DFT results

A neutral La vacancy in LaYBC2 (I4mm) (25-atom cell) was studied in r2SCAN, where its density of electronic states g(E) within roughly 0.4 eV on either side of the Fermi level equals 0.229 states/eV per atom. Fe substituting for Mo in TiNbMo2 (P4/mmm) (1 in 16) was studied in r2SCAN-L (remark: doubtful: it includes the strain energy of another functional's geometry), where its substitution energy equals -0.05 eV. V_Pt^{0} in Pt3Te8 (R-3, #148) (33-atom cell, Te-rich growth conditions) was studied in optB88-vdW (remark: doubtful: it includes the strain energy of another functional's geometry), where its E_f equals 0.26 eV. Within r2SCAN-L, ordered CdS0.875Se0.125 (P3m1, #156) is found to have a calculated maximum bandgap in the neighbourhood of the Fermi energy of 1.068 eV and a calculated occupied-unoccupied gap of 1.068 eV.